DFT results

formula  space group  functional  remark  E$_{f}$ [eV atom⁻¹]  lab value
CaCe3Se4  Cmmm  PBEsol  -  -1.82  -
calcium silicofluoride  R-3, rhombohedral  r²SCAN  doubtful: it relaxed to a cell whose proportions differ from the given one's by over 8%  -3.77  CaSiF6 (tetragonal): formation enthalpy = -2824 kJ/mol (298.15 K)
Li$_{2}$HAsS$_{4}$  P1, triclinic  HSE06  -  -0.61  -
TiVPt$_{2}$Se$_{8}$  P2/m, monoclinic  r2SCAN+rVV10  -  -0.68  -